Computed values

RPBE ΔSCF on r²SCAN+rVV10 geometries gives a surface Ir atom (bonded to 9 Ir, and to C of the adsorbate; 0.2 Å above the adsorbate-free surface's top heavy atom) beside the adsorbed product of the step W(CO)6 → W(CO)5* + CO* on bare Ir(111) surface (adsorbate coverage of 0.98 per nm²) (remark: its lab check passed, but had no case like this; the product may have lower forms) an Ir 4f7/2 binding energy (referenced to the Fermi level, calibrated to one measured line) of 61.01 eV and an Ir 4f7/2 BE shift from the substrate signal of 0.20 eV. PBEsol on HSE06 geometries predicts that the silicon-magnesium pair (Si_Al–Mg_Al) in wurtzite aluminum nitride (charge +1, spin 1/2, about C1 symmetry, nucleus: Al with 4 N at 1.86 to 1.91 Å, 1.91 Å from the atom with the most spin) (remark: the isotropic part lacks core polarization) has an a_iso(²⁷Al) of -15.8 MHz and a ²⁷Al anisotropic hyperfine constant b (A∥ = a + 2b) of 0.49 MHz.